Calculated properties

We ran ωB97M-V//ωB97X-D3(BJ) on the gas-phase dissociation AgMe⁺ → Ag⁺ + CH3 (remark: not checked against measurements) and found that its D(0 K) is 1.02 eV. When CH3NC(CH3)NCH2/Ir(111) is calculated with detailed balance with unit sticking on r2SCAN+rVV10//rev-vdW-DF2 (remark: the same calculation in rev-vdW-DF2 missed its lab check on binding energies), the log10 of the desorption rate constant in s⁻¹ at 200 °C is -19.8, the log10 of the desorption rate constant in s⁻¹ at 300 °C is -13.0 and the log10 of the desorption rate constant in s⁻¹ at 400 °C is -8.2. When the isolated neutral Mn–Br diatomic system (lowest state found, referenced to the free atoms) is calculated with scalar-relativistic MP2 (remark: not checked against measurements; less sure, as one determinant describes the pair poorly), the interaction energy at a separation of 1 Å is 109.1 eV, the interaction energy at a separation of 1.6 Å is 6.094 eV and the interaction energy at a separation of 1.8 Å is 0.668 eV. We ran RPBE ΔSCF on r2SCAN+rVV10 geometries on a surface Al atom (bonded to 6 Ru and 4 Al, and to Ga of the adsorbate; 0.1 Å below the adsorbate-free surface's top heavy atom) beside intact adsorbed GaMe3 on bare RuAl (110) substrate (adsorbate coverage of 1.00 per nm²) (remark: its lab check passed, but had no case like this; at best metastable, as a reacted form is lower) and found that its Al 2p3/2 CLS relative to the substrate component is 0.17 eV. When La-substituted wurtzite AlN (16.7% cation-site substitution) ((0001) film, in-plane biaxial strain 0%, a single quasi-random Al40La8N48 configuration) is calculated with DFT (PBEsol) (remark: not checked against measurements), the piezoelectrically stiffened longitudinal sound velocity along the c axis is 8.45 km s⁻¹. When Ge-substituted InGaZnO4 (R3m, 25% of the In sublattice, 3.1×10²¹ cm⁻³) (layered Ga/Zn ordering, periodically repeated neutral impurities, r2SCAN lattice of the pure host crystal, spin-orbit coupling not included) is calculated with LAK on r2SCAN geometries (remark: not checked against measurements), the Fermi level relative to the conduction band minimum is 1.972 eV. When an adlayer of IrCp on Al/Ir-terminated IrAl(110) (supercell area of 1.79 nm²) is calculated with rev-vdW-DF2, the work function at a coverage of 3.9 per nm² is 3.64 eV, the layer-averaged Bader charge of the adsorbates at a surface density of 3.9 nm⁻² is -0.55 e, the work function at a coverage of 4.5 per nm² is 3.88 eV, the layer-averaged Bader charge of the adsorbates at a surface density of 4.5 nm⁻² is -0.53 e, the work function at a coverage of 5.0 per nm² is 3.98 eV and the layer-averaged Bader charge of the adsorbates at a surface density of 5.0 nm⁻² is -0.61 e. We ran HSE06 ΔSCF on r2SCAN+rVV10 geometries on an F atom (in C2F3O2; bonded to C; one of 3 alike) of reacted CF3COOH (split into C2F3O2 (on Hf) and H (on O)) on hydroxylated (-111) surface of monoclinic HfO2 with 2.3 terminal and 2.3 bridging OH groups per nm² (adsorbate coverage of 0.76 per nm²) (remark: not checked against measurements; other products may be lower) and found that its ΔBE(F 1s) vs. F bonded to C in CF3COOH(g) is -1.01 eV. We ran r2SCAN+rVV10 on Br-covered TiN(100) at a coverage of 16.8 Br atoms/nm², starting from the clean surface (0.71 nm² supercell) (remark: a rebuilt layer, which a real surface needn't reach; from a provisional projection; the slab may be too thin) and found that its initial mean ICOHP of the Ti–N back bonds that survive modification, for surface Ti that ends up lifted and bonded to 4 added Br is -3.40 eV and its post-modification average ICOHP of the intact back-bonds to N from a raised surface Ti coordinated to 4 added Br is -5.64 eV. When CH2CH adsorbed on Si-terminated Mo5Si3(110) is calculated with r2SCAN+rVV10//rev-vdW-DF2 (remark: the same calculation in rev-vdW-DF2 missed its lab check), the formation energy with CH4(g) and H2(g) as reference states is 1.85 eV. When the aqueous cleavage of the Si-N bond of Si(NH2)2(OH)-NH2 (a cluster model of silicon nitride) by water (3 further explicit waters, in pure water, associative path) is calculated with DLPNO-CCSD(T)/CBS//B3LYP-D4 plus ωB97M-V/SMD solvation (remark: this method missed its lab check; the change with temperature is unreliable; ωB97M-V's Si-N barriers are far below those from measured etch rates), the log10(k_Eyring/s⁻¹) per bond at 80 °C in pure water is 1.6 and the log10(k_Eyring/s⁻¹) per bond at 160 °C in pure water is 2.1. When the CH3* + O* → CH2* + OH* step on the (0001) surface of Co is calculated with harmonic transition-state theory on r2SCAN+rVV10//rev-vdW-DF2 (remark: the same calculation in rev-vdW-DF2 missed its lab check on barriers), the log10 of the forward rate coefficient in s⁻¹ per surface site at 200 °C, for unit coverages of the reactants is 1.5, the log10 of the forward rate coefficient in s⁻¹ per surface site at 300 °C, for unit coverages of the reactants is 3.5, the log10 of the forward rate coefficient in s⁻¹ per surface site at 400 °C, for unit coverages of the reactants is 5.0 and the log10 of the reverse rate constant in s⁻¹ at 300 °C, per site at unit coverages is 6.6. When the loss of Br⁻ from TeOBr on gas-phase electron attachment to leave neutral TeO is calculated with CCSD(T)//ωB97X-D3(BJ) (remark: not checked against measurements), the reaction threshold energy from thermochemistry at 0 K is -1.26 eV. We ran DFT (PBEsol) on the band of the O-H stretch of hydrogen-bonded OH bonded to Hf and Si (one mode per cell) at the reacting site before the step O-HfCl3* + H2S → O-HfCl2(SH)* + HCl (earlier: HfCl4 binds at O-H and loses Cl as HCl) on OH-terminated α-cristobalite SiO2(101) with 4.9 single Si-OH groups per nm² (1.6 nm² surface cell) (remark: not checked against measurements) and found that its I_IR per cell (E ⊥ surface) is 4.0 km/mol. We ran rev-vdW-DF2 on Ni-terminated δ-Ni2Si(100) with C substituted for one Si atom 3.1 Å below the surface (indices refer to a cell with b < a < c) (remark: this method missed its lab check on pure metals) and found that its energy of the impurity at this site relative to the same kind of site 3.5 Å deep (negative means more stable here) is 0.09 eV. We ran DFT (r2SCAN) on a Ga atom (bonded to 5 O; to 4 O without the defect; 3.48 Å from the defect) at interstitial H (charge +1; as a hydroxyl; nearest metals Zn at 2.5 Å, In at 2.5 Å, Ga at 2.5 Å, Zn at 2.6 Å and In at 2.7 Å) in amorphous In-Ga-Zn oxide (In:Ga:Zn = 1:3:2) (remark: such values missed their lab check; a learned potential made the glass) and found that its ⁷¹Ga quadrupolar coupling constant C_Q is 6.4 MHz and its quadrupole asymmetry parameter η is 0.23. When a substitutional nitrogen impurity (N_O) in amorphous In-Ga-Zn-O of composition In:Ga:Zn = 1:2:1 (on O site, pre-defect bond distances to Ga/Zn/In = 1.84/1.92/2.10 Å) is calculated with DD-PBE0 (remark: a learned potential made the glass; not checked against measurements, and a related check on crystals missed; one site in one model; includes a lasting rearrangement of the glass), the energy change on filling the oxygen vacancy from ½N2 (charge 0 before and -1 after, Fermi level at the conduction band edge, negative if favourable) is -0.52 eV and the energy change on filling the oxygen vacancy from ½N2 (charge +2 before and -1 after, Fermi level at the conduction band edge, negative if favourable) is -1.42 eV. When gaseous AlCl(OH) (name: chloro(hydroxo)aluminium) is calculated with binary-encounter-Bethe (BEB) theory on Hartree-Fock orbitals with an ωB97M-V threshold (remark: not checked against measurements), the peak total electron-impact ionisation cross-section is 7.74 Å² and the electron energy at the ionization cross section maximum is 70 eV. When an ordered monolayer of the carboxylic acid C13H26O2 (R-COOH → RCOO* + ½ H2, R = dodecyl) on pristine Cu(111) is calculated with optB88-vdW on rev-vdW-DF2 geometries (remark: not checked against measurements; a small difference, which magnifies errors), the reaction energy per additional molecule as coverage goes from 3.64 to 4.55 nm⁻² (negative if favourable) is -2.4 eV and the reaction energy per additional molecule as coverage goes from 4.55 to 5.21 nm⁻² (negative if favourable) is -2.0 eV. When the reaction RuCp2* + O* → Ru(cyclo[CCHCHCHCH])(Cp)* + OH* on Ru(0001) precovered with 5.0 O per nm² (1.59 nm² cell) is calculated with RPBE//rev-vdW-DF2 (remark: the clean surface was searched harder than the layer; only an estimate, as no saddle converged; the clean surface's cell may differ in width), the change in transition-state energy from the clean surface, with both energies relative to the gas is 0.87 eV. When a Zn atom (neighbours O at 1.90, 2.02, 2.03, 2.15 and 2.35 Å; nearest metal Zn at 2.72 Å; 3.85 Å from the defect) at interstitial H (charge 0; as H on metal; nearest metals Zn at 1.7 Å, Ga at 2.2 Å, Zn at 2.8 Å, Ga at 2.8 Å and Ga at 3.0 Å) in amorphous InGaZnO4 (a-InGaZnO4) is calculated with HSE06 on r2SCAN geometries (remark: a learned potential made the glass; the isotropic part lacks core polarization; this form is never the stable one in HSE06), the a_iso(⁶⁷Zn) is -5.6 MHz, the principal ⁶⁷Zn HFCC (smallest in magnitude) is -5.0 MHz, the ⁶⁷Zn HFC tensor principal value of intermediate magnitude is -5.5 MHz and the ⁶⁷Zn hyperfine tensor eigenvalue of greatest magnitude is -6.2 MHz. When the reaction SnH4(g) + H* → SnH3* + H2(g) (exchange with a surface group; the two bonds swap partners) at a surface Ge atom on H-covered Ge(110) (1.36 nm² cell) is calculated with ωB97M-V//r2SCAN+rVV10 with a CCSD(T) cluster correction (remark: not checked against measurements), the E_a from the adsorbed state is 2.19 eV, the transition-state energy relative to the separated reactants is 1.97 eV and the energetic span of the reaction path, desorption included (largest rise from any state to a later one) is 2.19 eV. When Pbcn-HfO2 containing 3.12 at.% Ta (cation basis) and 1.56 at.% N (anion basis) (relaxed lattice parameters and positions (zero stress), one Hf31TaO63N SQS, no configurational averaging) is calculated with DFT (LDA) (remark: not checked against measurements), the pseudocubic short-axis length is 4.878 Å, the middle pseudocubic lattice parameter is 5.144 Å and the maximum pseudocubic lattice parameter is 5.646 Å. We ran ωB97M-V without VV10//ωB97X-D3(BJ) on gaseous Fe(CO)3(NH3) (name: amminetricarbonyliron) (remark: not checked against measurements) and found that its mean static electronic polarizability volume α′ is 13.7 Å^3. When the reaction AlCl3* + TMEDA(g) → AlCl3(TMEDA)* (TMEDA = tetramethylethylenediamine) at a top Al atom (originally bonded to 3 O) on clean (0001) facet of α-Al2O3 (1.37 nm² supercell) is calculated with rev-vdW-DF2//r2SCAN+rVV10 (remark: not checked against measurements; a state may be metastable), the reaction energy of the ligand uptake step is 1.44 eV. When an Mo adatom at a close-packed step on Mo(110) with Ge at alternate step-edge sites is calculated with r2SCAN+rVV10 (remark: the adatom is metastable, as it's lower once it enters or rearranges the surface; the slab's magnetism may be an artefact; the added element's arrangement is assumed), the d_NN(Mo) at the step foot is 2.34 Å, the adatom Bader charge at the step's foot is -0.04 e and the absolute Hirshfeld spin moment at the foot of the step is 0.01 μB. We ran r2SCAN+rVV10 on a zero-bias junction of w-GaN(0001) with N-terminated NbN(111) on both sides (single-domain slab with 8 cation planes, NbN in the NaCl structure strained to fit it, atomically abrupt interfaces) (remark: not checked against measurements) and found that its minimum in-plane principal strain applied to the electrode to match the film (positive for tension) is 2.2 % and its electrode ε_1 (higher principal value, matched to film, tensile +) is 2.2 %. We ran r2SCAN ΔSCF on r2SCAN+rVV10 geometries on a surface N atom (bonded to 3 H and Al; donating 2 H bonds to N, donating an H bond to O; 0.1 Å below the adsorbate-free surface's top heavy atom) beside reacted acetic acid (split into C2H3O2 (with no bond to the surface) and H (on N)) on NH2-terminated AlN(0001) with NH3 replacing NH2 on one in four of the top Al atoms (adsorbate coverage of 1.00 per nm²) (remark: its lab check passed, but had no case like this; the slab has an unscreened polarization field; other products may be lower) and found that its relaxation contribution to the N 1s chemical shift with respect to the substrate peak is 1.16 eV. When the gas-phase dissociation TaMe → Ta + CH3 is calculated with ωB97M-V//ωB97X-D3(BJ) (remark: not checked against measurements; an atom's spin-orbit lowering may be too small), the energy required to break the bond at T = 0 K is 2.47 eV. We ran r2SCAN+rVV10 with HSE06 band edges on Ru(Cd) in hexagonal CdSe (remark: such peaks were too low in GaN) and found that its PL peak position for radiative electron capture by the +2 charge state is 0.72 eV. We ran ωB97M-V/SMD//B3LYP-D4 on the aqueous cleavage of the Ge-Si bond of GeH2(SiH3)-SiH3 (a cluster model of SiGe) by HF2⁻ with NH4⁺ (3 further explicit waters, etchant at 1 mol/L, its parts already together, direct path with no adduct) (remark: this method missed its lab check; the change with temperature is unreliable; ωB97M-V's barriers for Ge and SiGe are far above those from measured etch rates) and found that its ΔG‡(80 °C, largest rise from reactants or any earlier minimum) is 174.2 kJ/mol and its decadic logarithm of the Eyring–Polanyi rate per bond in s⁻¹ at 80 °C with the pre-formed etchant complex at 1 mol dm⁻³ is -12.9. When vacancy-compensated Ba-doped Pca2₁ Hf0.5Zr0.5O2, Ba on 3.12% of cation sites and vacancies on 1.56% of O sites (stress-free, one Zr16Hf15BaO63 SQS, homogeneous ferroelectric reversal, oxygen shifting across the cation planes via the Pbcm phase) is calculated with r2SCAN+rVV10, the mean anion displacement relative to the cations is 0.673 Å and the average effective charge carried by an anion during switching is -2.04 e.